Calculations on HfNb2 in P-62m with GGA-PBEsol yield a DOS near E_F (about ±0.2 eV) of 1.427 states/eV per atom.
Calculations on niobium arsenide (NbAs) in P4/nmm (fixed HfAs cell) with AM05 yield a DOS near E_F (about ±0.2 eV) of 0.777 states/eV per atom and an average v_F of 4.213 10⁵ m/s.